formula, case, theory, change in the cation's energy on relaxing from the neutral's geometry (the cation is rearranged) [eV]
gaseous ScH(NEtMe)2, name: bis(ethylmethylamido)hydridoscandium, ωB97M-V//ωB97X-D3(BJ), -0.69